First-principles data

Calculations on In$_4$Rh$_2$LaBa (Amm2) with r²SCAN yield an ε$_2$^inter(3 eV) of 13 and an ε$_2$^inter(5 eV) of 6.9.
With r²SCAN, we obtain for Sc4RuIr3 (I4/mmm) an ε$_2$^inter(0.5 eV) of 41, an ε$_2$^inter(0.75 eV) of 34, an ε$_2$^inter(1 eV) of 47, an ε$_2$^inter(1.25 eV) of 35, an ε$_2$^inter(1.5 eV) of 27 and an ε$_2$^inter(2 eV) of 12.
Calculations on AlZn$_2$Rh (I4/mmm) with r²SCAN yield an ε$_2$^inter(3 eV) of 15 and an ε$_2$^inter(5 eV) of 9.5.
With r²SCAN, we obtain for ScHf2Ni4Ge2Si2 (Immm) an ε$_2$^inter(3 eV) of 15 and an ε$_2$^inter(5 eV) of 10.
With r²SCAN, we obtain for Sn$_2$Cu$_9$Y (P4/mbm) an ε$_2$^inter(0.5 eV) of 100, an ε$_2$^inter(0.75 eV) of 80, an ε$_2$^inter(1 eV) of 64, an ε$_2$^inter(1.25 eV) of 39, an ε$_2$^inter(1.5 eV) of 35 and an ε$_2$^inter(2 eV) of 24.
With r²SCAN, we obtain for Rh$_5$Hf$_3$ (Cmmm) an ε$_2$^inter(0.5 eV) of 59, an ε$_2$^inter(0.75 eV) of 43, an ε$_2$^inter(1 eV) of 32, an ε$_2$^inter(1.25 eV) of 35, an ε$_2$^inter(1.5 eV) of 28 and an ε$_2$^inter(2 eV) of 22.
Calculations on InPdTe (F-43m) with r²SCAN yield an ε$_2$^inter(0.5 eV) of 0.11, an ε$_2$^inter(0.75 eV) of 0.70, an ε$_2$^inter(1 eV) of 1.4, an ε$_2$^inter(1.25 eV) of 2.9, an ε$_2$^inter(1.5 eV) of 6.2 and an ε$_2$^inter(2 eV) of 14.
With r²SCAN, we obtain for Y2Pt2Ag (P4/mbm) an ε$_2$^inter(0.5 eV) of 61, an ε$_2$^inter(0.75 eV) of 63, an ε$_2$^inter(1 eV) of 44, an ε$_2$^inter(1.25 eV) of 25, an ε$_2$^inter(1.5 eV) of 17 and an ε$_2$^inter(2 eV) of 9.5.